DFT results

initially bare Co(0001), after adsorbing 14.3 Cl per nm², 0.63 nm² cell
functional: r²SCAN+rVV10
remark: a rebuilt layer, which a real surface needn't reach
N$_{broken}$ (back bonds, per cell): 9

clean bixbyite Y$_2$O$_3$(111) with 3.1 O/nm² exchanged for S, 1.94 nm² cell
functional: r²SCAN+rVV10
N$_{broken}$ (back bonds, per cell): 0

fluorinated anatase TiO2(101), with 5.2 terminal F and 5.2 bridging F per nm², after replacing 3.4 O per nm² by 2 F each, 1.16 nm² cell
functional: r²SCAN+rVV10
remark: a rebuilt layer, which a real surface needn't reach
N$_{broken}$ (back bonds, per cell): 6

TiN(100) surface carrying 5.6 adsorbed sulfur atoms per nm², with no adsorbates beforehand, 0.71 nm² cell
functional: r²SCAN+rVV10
remark: a rebuilt layer, which a real surface needn't reach
N$_{broken}$ (back bonds, per cell): 1

1.6 O per nm² adsorbed on Ge(100)-(2×1) with both atoms of every dimer singly capped by H, 1.28 nm² cell
functional: r²SCAN+rVV10
remark: a rebuilt layer, which a real surface needn't reach
N$_{broken}$ (back bonds, per cell): 1

initially bare Ag(111), after adsorbing 1.2 H per nm², 0.86 nm² cell
functional: r²SCAN+rVV10
N$_{broken}$ (back bonds, per cell): 0

TiO$_2$-terminated (001) face of tetragonal SrTiO$_3$, bare to begin with, after each of 7.4 O per nm² is replaced by 2 Cl, 1.21 nm² cell
functional: r²SCAN+rVV10
remark: a rebuilt layer, which a real surface needn't reach
N$_{broken}$ (back bonds, per cell): 20

3.6 S atoms nm⁻² on initially bare CoSi$_2$(111) ending in a Si-Co-Si trilayer, 1.10 nm² cell
functional: r²SCAN+rVV10
remark: a rebuilt layer, which a real surface needn't reach
N$_{broken}$ (back bonds, per cell): 3